DFT results

wolframite-type ScNbO4 by r2SCAN+rVV10 → K_0 180 GPa
ordered CdGeAs0.5P1.5 (No. 5) by r2SCAN → K_0 70 GPa
Tl16Hg7NbTe16 (No. 1) by r2SCAN+rVV10 → K_0 23 GPa
Ag2CdSiS4 (Pmn21) by r2SCAN → K_0 61 GPa
La3YO6 (No. 148) by r2SCAN+rVV10 → K_0 128 GPa
HfV2O6 (No. 136) by r2SCAN+U → K_0 243 GPa
LaMo6Se4S4 (No. 1) by r2SCAN+rVV10 → K_0 86 GPa
InMo3Te3 (P63/m) by r2SCAN → K_0 37 GPa